Computed values

formula, symmetry, method, mixing enthalpy with respect to P21/m NaH₄AsO₅ and P21/m NaH₄PO₅ [meV atom⁻¹]
Na2H8AsPO10, Pm, PBEsol, 0.718